{"formula": "α-Al2O3", "case": "ruthenium-on-aluminum substitution, charge +2, spin 3/2, about C3 symmetry, nucleus: Al with 6 O at 1.80 to 2.06 Å, 2.88 Å from the atom with the most spin, mean of 3 alike", "xc": "DD-PBE0 on HSE06 geometries", "aluminum-27 nuclear quadrupole coupling eQV_zz/h [MHz]": -3.55, "Voronoi atomic spin population ρ [electrons]": 0.003}
{"formula": "wurtzite AlN", "case": "complex formed by a hafnium-on-aluminum substitution and a lithium-on-aluminum substitution, charge +1, spin 1, about Cs symmetry, nucleus: Al with 4 N at 1.87 to 1.91 Å, 1.91 Å from the atom with the most spin, mean of 2 alike", "xc": "DFT-HSE06", "aluminum-27 nuclear quadrupole coupling eQV_zz/h [MHz]": 6.47, "asymmetry parameter η": 0.06, "Voronoi atomic spin population ρ [electrons]": 0.001, "l = 0 projected spin population in the atom's PAW sphere [electrons]": -0.003, "N_p↑ − N_p↓ in the atom's PAW sphere [electrons]": -0.004, "integrated d spin density inside the atomic PAW sphere [electrons]": 0.004}
{"formula": "ordered Hf0.5Zr0.5O2", "sg": "Pc, no. 7", "case": "complex formed by an aluminum-on-hafnium substitution and an interstitial hydrogen atom, polar orthorhombic phase, Hf and Zr in alternate (001) planes, charge +1, spin 1/2, about C1 symmetry, nucleus: Al with 6 O at 1.86 to 2.14 Å and 1 H at 2.13 Å, part of the defect, 2.14 Å from the atom with the most spin", "xc": "DFT-HSE06", "remark": "a lower, rearranged state exists", "aluminum-27 nuclear quadrupole coupling eQV_zz/h [MHz]": 4.50, "asymmetry parameter η": 0.66, "Voronoi atomic spin population ρ [electrons]": -0.005, "l = 0 projected spin population in the atom's PAW sphere [electrons]": -0.002, "N_p↑ − N_p↓ in the atom's PAW sphere [electrons]": -0.002, "integrated d spin density inside the atomic PAW sphere [electrons]": -0.001}
{"formula": "monoclinic ZrO2", "case": "complex formed by an aluminum-on-zirconium substitution and a scandium-on-zirconium substitution, charge -1, spin 1/2, about C1 symmetry, nucleus: Al with 6 O at 1.86 to 2.05 Å, part of the defect, 2.05 Å from the atom with the most spin", "xc": "DD-PBE0 on HSE06 geometries", "remark": "this charge is never the stable one", "aluminum-27 nuclear quadrupole coupling eQV_zz/h [MHz]": 4.95, "Voronoi atomic spin population ρ [electrons]": -0.007}
{"formula": "bixbyite In2O3", "sg": "Ia-3, no. 206", "case": "complex formed by an aluminum-on-indium substitution and a gallium-on-indium substitution, charge +1, spin 1/2, on the In site with 6 O at a mean 2.18 Å and the In site with 6 O at a mean 2.19 Å, about C1 symmetry, nucleus: Al with 6 O at 1.91 to 2.05 Å, part of the defect, 1.96 Å from the atom with the most spin", "xc": "PBEsol on HSE06 geometries", "aluminum-27 nuclear quadrupole coupling eQV_zz/h [MHz]": 4.03, "Voronoi atomic spin population ρ [electrons]": -0.006}
{"formula": "tetragonal SrTiO3", "sg": "I4/mcm, no. 140", "case": "complex formed by an aluminum-on-titanium substitution and a fluorine-on-oxygen substitution, charge +1, spin 1/2, on the O site with 4 Sr and 2 Ti at a mean 2.49 Å, about C1 symmetry, nucleus: Al with 5 O at 1.87 to 1.88 Å and 1 F at 2.00 Å, part of the defect, 1.87 Å from the atom with the most spin", "xc": "DFT-HSE06", "remark": "some of the distortion may be the host's own", "aluminum-27 nuclear quadrupole coupling eQV_zz/h [MHz]": 7.12, "asymmetry parameter η": 0.24, "Voronoi atomic spin population ρ [electrons]": -0.012, "l = 0 projected spin population in the atom's PAW sphere [electrons]": -0.003, "N_p↑ − N_p↓ in the atom's PAW sphere [electrons]": -0.005, "integrated d spin density inside the atomic PAW sphere [electrons]": -0.003}